Simulation summary

Formula & Space group & Method & Remark & Result \\
\hline
NaTi6Ta4V3NS25 & #143 & r2SCAN & - & density 3.72 g/cm³; energy above competing phases 21 meV/atom; cohesive energy 5.17 eV/atom \\
Ca2NiO3Br & P4/nmm & r2SCAN+rVV10 & the magnetic order is undecided & largest atomic moment 0.84 μB; magnetisation 0.11 T; size of the spin polarisation at Fermi level 100 %; lead of parallel spins over the best other order 0.0 meV per magnetic atom \\
Dy3Sc2Ga3O12 & #1 & r2SCAN & - & energy of formation -3.2 eV/atom \\
Cu2GeO3 & #9 & HSE06 & - & calculated band gap 1.6 eV \\